Calculated properties

With MACE-MPA-0 (machine-learned potential), we obtain for CoNi (space group Pm-3m, #221) an E_form of 0.1 eV per atom.
Calculations on PbSnSbH (space group Amm2, #38) with SCAN yield a DOS within ~0.2 eV of EF of 0.379 states/eV per atom and an average electron speed at the Fermi level of 10.71 10⁵ m/s.
With rigid-ion Morse (force field), we obtain for Mg3ZnO4 (space group Pmm2, #25) (-0.75% biaxial strain in the (010) plane) a strain energy Es of 1.100 meV/atom and a mean in-plane stress σ∥ (positive = tensile) of -2.141 GPa.
Calculations on ZrSe2 (space group P-3m1) (-4.5% uniaxial strain along [11-20], other dimensions held) with PBE+D3(BJ) (remark: without LO-TO splitting) yield a highest phonon wavenumber at q = 0 (without LO–TO splitting) of 262 cm⁻¹.